According to r2SCAN+rVV10, Im-3m Mo(110) on C2/c Bi2Se3O10(100) has a shortest distance across of 2.00 Å and an interface dipole of -1.02 eV.
According to r2SCAN+rVV10, P-6m2 WN(0001) on P63/mmc MoS2(0001) has a shortest distance across of 2.42 Å and an interface dipole of 0.589 eV.
At the r2SCAN+rVV10 level, Au(111) [Fm-3m] grown on Ba2CaWO6(101) [I4/m], fit 3 shows a shortest distance across of 3.00 Å and an interface dipole of 1.72 eV.
According to r2SCAN+rVV10, YAg(100) [Pm-3m] grown on CoAl2O4(100) [Fd-3m] has a shortest distance across of 2.09 Å and an interface dipole of -2.19 eV.
According to r2SCAN+rVV10, LuMg(110) [Pm-3m] grown on Ca2Ga2O5(010) [Ima2] has a shortest distance across of 2.04 Å and an interface dipole of 0.351 eV.
According to r2SCAN+rVV10, Pt(110) [Fm-3m] grown on Sr2Ta2O7(010) [Cmcm] has a shortest distance across of 2.22 Å and an interface dipole of 1.70 eV.
According to r2SCAN+rVV10, Zn(10-10) [P63/mmc] grown on TeO3(01-12) [R-3c] has a shortest distance across of 2.03 Å and an interface dipole of -3.51 eV.
At the r2SCAN+rVV10 level, Au(100) [Fm-3m] grown on SiB3(010) [Imma] shows a shortest distance across of 2.11 Å and an interface dipole of -0.482 eV.
At the r2SCAN+rVV10 level, LaS(100) [Fm-3m] grown on Cu2WS4(001) [I-42m] shows a shortest distance across of 2.85 Å and an interface dipole of -2.39 eV.
At the r2SCAN+rVV10 level, I4/m Nb5Se4(110) on Fm-3m ZrO2(110) shows a shortest distance across of 2.06 Å and an interface dipole of 1.06 eV.
At the r2SCAN+rVV10 level, Zr(10-10) [P63/mmc] grown on GaGeTe(0001) [R-3m] shows a shortest distance across of 2.79 Å and an interface dipole of -0.832 eV.
At the r2SCAN+rVV10 level, Nb2GaC(0001) [P63/mmc] grown on Bi2Te2Se(0001) [R-3m] shows a shortest distance across of 2.77 Å and an interface dipole of 0.399 eV.
According to r2SCAN+rVV10, Co2Si(001) [Pnma] grown on CaO(100) [Fm-3m] has a shortest distance across of 1.79 Å and an interface dipole of 2.54 eV.
According to r2SCAN+rVV10, Ni3Sn4(001) [C2/m] grown on Sc2Te3(001) [Fddd] has a shortest distance across of 2.53 Å and an interface dipole of -0.197 eV.
According to r2SCAN+rVV10, P-3m1 La2O3(0001) on Fd-3m Si(111), fit 2 has a shortest distance across of 1.70 Å.
At the r2SCAN+rVV10 level, Ir(111) [Fm-3m] grown on BaMg2As2(0001) [P-3m1] shows a shortest distance across of 2.46 Å and an interface dipole of 2.56 eV.
According to r2SCAN+rVV10, CrO2(100) [P42/mnm] grown on CdSe(10-10) [P63mc] has a shortest distance across of 2.31 Å and an interface dipole of 0.497 eV.
According to r2SCAN+rVV10, P63/mmc Ti2AlC(0001) on Pnma Ca2Sn(100) has a shortest distance across of 2.85 Å and an interface dipole of 2.80 eV.
According to r2SCAN+rVV10, Ti3AlC(100) [Pm-3m] grown on YF3(010) [Pnma] has a shortest distance across of 2.11 Å and an interface dipole of 0.355 eV.
According to r2SCAN+rVV10, W2C(101) [Pbcn] grown on Ge2Sb2Te5(0001) [P-3m1] has a shortest distance across of 2.67 Å and an interface dipole of -0.438 eV.
According to r2SCAN+rVV10, TaNi2(110) [I4/mmm] grown on InSbS3(001) [Pnma] has a shortest distance across of 2.15 Å and an interface dipole of 0.210 eV.
According to r2SCAN+rVV10, ZrW2(111) [Fd-3m] grown on MgB9N(0001) [R-3m] has a shortest distance across of 2.31 Å and an interface dipole of -0.850 eV.
At the r2SCAN+rVV10 level, R-3m RbLuS2(10-14) on P3221 SiO2(10-10) shows a shortest distance across of 2.01 Å.
According to r2SCAN+rVV10, P-3m1 Sc2C(01-11) on P63mc CdS(10-10) has a shortest distance across of 2.37 Å and an interface dipole of -1.32 eV.